Computed values

CrLaTeO₆ in P-31c by r2SCAN+rVV10 => K0 150 GPa
CuSr₅F₁₂ in C2/m by r2SCAN => enthalpy of formation -3.83 eV/atom